Computed values

At the HSEsol level, Pt7Ni2 (P-31m, trigonal) (at 2.5 GPa) shows a DOS within ~0.2 eV of EF of 0.496 states/eV per atom, a spin polarisation near the Fermi level of -4.79 % and a largest local magnetic moment (spin contribution) of 1.440 μB.

According to DFT-PBEsol, MoZn4 (Im-3m, cubic) has a DOS within ~0.2 eV of EF of 0.677 states/eV per atom, a spin polarisation near the Fermi level of -33.40 %, a Voigt–Reuss–Hill shear modulus of 17.81 GPa, a Young's modulus E in the Hill approximation of 48.99 GPa, an elastic stiffness constant C11 of 71.33 GPa and an elastic stiffness constant C12 of 62.80 GPa.

According to DFT-HSE06, Mg4NiZn3 (P4/mmm, tetragonal) has a DOS within ~0.2 eV of EF of 0.271 states/eV per atom.

According to rVV10, HfSnSe2Te2 (P-3m1, trigonal) (uniaxially strained by -1.2% along [0001]) has a DOS within ~0.2 eV of EF of 0.193 states/eV per atom, a total energy per atom referenced to zero strain of 0.543 meV/atom and a σ (uniaxial, tension positive) of -0.402 GPa.